Simulation summary

SevenNet-l3i5 (machine-learned potential) predicts that RuNiGe4 (R-3m, no. 166) has a V/N of 16.2 Å^3/atom.
SevenNet-l3i5 (machine-learned potential) predicts that CoPtNi (P3m1) (+0.75% uniaxial strain along [11-20]) has a V/N of 13.1 Å^3/atom.